Sn3GeSi2N8 (space group Pm), -1.6% biaxial strain in the (010) plane
functional: PBE0@PBE
theoretical lowest direct band-gap energy E_dir: 3.409 eV

Lu-Zr compound LuZr (space group Cm), uniaxial [010] strain of -2.4%
functional: PET-OMAD-S (machine-learned potential)
atomic volume: 24.2 A^3/atom

wurtzite BeSe (space group P6_3mc), -1.5% (0001) biaxial strain
functional: HSE06@PBE
theoretical energy gap: 3.85 eV
measured: unstrained BeSe (F-43m): band gap 4.2 eV

CsCl-type TiCu
functional: PW91
⟨vF⟩: 3.052 10⁵ m/s
largest atomic spin magnetic moment: 0.581 μB

Cd3MgSe3Te (space group P3m1), +0.5% uniaxial strain along [11-20]
functional: HSE06@PBE
theoretical energy gap: 1.43 eV

Mg2SnSiO6 (space group R3), +3% biaxial strain in (0001), no Poisson relaxation
functional: DFT-PBE
remark: doubtful
hole conductivity effective mass (directional harmonic mean): 2.560 m₀

platinum palladium iridium silicide (PtPdIr2Si4) (space group Pm)
functional: DFT-PBE
atomic volume: 14.8 A^3/atom

indium scandium oxide (InScO3) (space group P6_3/mmc), lattice parameters set to InGaO3 values
functional: DFT-PBE
static εr: 14.5

hafnium zirconium sulfide (Hf2ZrS6) (space group R-3)
functional: PBE+D3(BJ)
hole conductivity effective mass (directional harmonic mean): 0.641 m₀

NaBiZr2O6 (space group R3), +2% biaxial strain in the (10-10) plane, other dimensions held
functional: DFT-PBEsol
theoretical lowest direct band-gap energy E_dir: 3.454 eV

hafnium zirconium tin selenide (HfZrSn2Se8), free-standing 2D crystal, uniaxial strain of +1.2% in the sheet plane, transverse to the shortest primitive vector
functional: MACE-MPA-0 (machine-learned potential)
strain-induced change in total energy: 0.899 meV per atom
2D uniaxial stress σ (positive in tension): 0.551 N/m

In2Al3As4Sb (space group R3m)
functional: DFT (LDA)
remark: doubtful: the gap is so narrow that the bands may be inverted
electron effective mass: 0.04 m₀